Computed values

r2SCAN run on a-InGaZnO₄ (low density, 4.75 g/cc), In atom (bonded to 5 O; 3.96 Å from the defect) at interstitial H (charge -1; as H on metal; nearest metals Ga at 1.5 Å, Ga at 3.2 Å and In at 4.0 Å) (remark: not checked against measurements; a learned potential made the glass; usually not the lowest form at this charge; without the cell's charged background, about 0.2 eV higher per unit of positive charge; with the core hole its sign may differ) finished: initial-state In 1s core-level binding energy shift relative to the In average in the defect-free film = 0.25 eV, initial-state ΔBE(In 1s) vs. the same atom without the defect = 0.00 eV